DFT results

HfTiNi₃CuGa₂ in P3m1, trigonal, 2/2 superlattice / PBEsol / density of states within about 0.4 eV of the Fermi level 0.561 states/eV per atom